## tetragonal RuWCN [I4_1md]
DFT-r2SCAN results
ΔEf: 0.32 eV atom⁻¹

## rhombohedral V2IrC [R-3m]
PET-OMat-S (machine-learned potential) results
ΔEf: -0.56 eV atom⁻¹

## tetragonal sodium hexafluorotantalate (NaTaF6) [P4_2/mcm]
BLYP results
remark: doubtful: it includes the strain energy of another functional's geometry
ΔEf: -3.27 eV atom⁻¹

## tetragonal Ti2Au3Ag [P4mm]
DFT-PBEsol results
ΔEf: -0.38 eV atom⁻¹

## cubic LiScRhSb [F-43m]
PET-MAD-S 1.6 (machine-learned potential) results
ΔEf: -0.89 eV atom⁻¹

## Heusler ScPd2Sn [Fm-3m]
DFT-r2SCAN results
ΔEf: -0.90 eV atom⁻¹

## rhombohedral TlScTe2 [R3m]
DFT-PBEsol results
ΔEf: -0.89 eV atom⁻¹

## tetragonal Sr2Cu2NiO2Se2 [I4/mmm]
r2SCAN+rVV10 results
ΔEf: -1.52 eV atom⁻¹

## cubic Sc3ZnC [Pm-3m]
DFT-r2SCAN results
ΔEf: -0.55 eV atom⁻¹

## cubic RhAl3 [Pm-3n]
PET-OMat-S (machine-learned potential) results
ΔEf: -0.60 eV atom⁻¹

## rhombohedral Zr2ZnAl3 [R-3m]
r2SCAN+SOC results
ΔEf: -0.59 eV atom⁻¹

## HfSn3S4Se4 [P3m1]
HSE06+D3(BJ) results
ΔEf: -0.77 eV atom⁻¹